Computed values

crystal  symmetry  method  electronic DOS in a window of about ±0.2 eV centered on the Fermi energy [states/eV per atom]  mean carrier speed at the Fermi energy [10⁵ m/s]
Hf2N  #164  r²SCAN+SOC  0.676  3.295